First-principles data

Crystal; Space group; Theory; Density ρ [g/cm3]; Energy relative to the most stable decomposition products [meV per atom]; Cohesive energy E_c [eV/atom]
KCuFeSe2; Cccm; DFT (r2SCAN); 4.76; 15; 3.62